According to r2SCAN with HSE06 band edges, As at the Te position in marcasite FeTe2 (Δμ at the growth limit of lowest defect ΔH_f) has a defect formation enthalpy with the Fermi energy at midgap of 0.23 eV.